{"formula": "YRh4Ge2", "sg": "P42/mnm", "case": "Cu_{Rh} center, 1 of 16 replaced", "xc": "DFT (PBEsol)", "density of states N(E) averaged over approximately EF ± 0.4 eV [states/eV per atom]": 0.650}